## RbKHgF6 (P3m1)
HSE06 results
size of the largest magnetic moment inside any mercury atomic sphere: 0.59 μ_B
size of the largest magnetic moment inside any fluorine atomic sphere: 0.24 μ_B